First-principles data

Formula & Case & Functional & Remark & Segregation energy from a substitutional site in bulk Cu (negative if bound) [eV] \\
\hline
fcc Cu Σ9 (221)[1-10] symmetrical tilt grain boundary with Hf impurity & substituting on the most open Cu site, one solute atom per 0.77 nm² & DFT (r2SCAN) & this method missed its lab check & -0.59 \\
Ga segregant at the Ta-terminated Cu(111)/WC-type TaN(0001) coincidence interface & substituting for Cu 1.1 Å from the interface plane, one solute atom per 0.66 nm², matched at 4:3 surface cells, rotated by 30°, TaN strained by -0.6% and -0.6% & DFT (r2SCAN) & not checked against measurements; an idealized interface, with no sites tried inside the TaN & -0.24 \\
interfacial Mn in the Cu(111)/Al2O3(0001) coincidence interface (alpha polymorph of Al2O3, O-terminated) & substituting on the most open Cu site, one solute atom per 0.72 nm², matched at 13:4 surface cells, rotated by 13.9°, Al2O3 strained by -4.2% and -4.2% & DFT (r2SCAN) & not checked against measurements; an idealized interface, with no sites tried inside the Al2O3; a lower, rearranged form isn't counted; the host has moments that may be an artifact & -0.12 \\